single oxygen atom on a suspended single-layer 1H-WSe2 membrane with one selenium atom missing from its upper side by r2SCAN+rVV10 (remark: a lower site may be missing; the highest hop lies on one face, not in the crossing) → zero-point correction to the barrier to pass through the sheet from where it lands (from above) -0.05 eV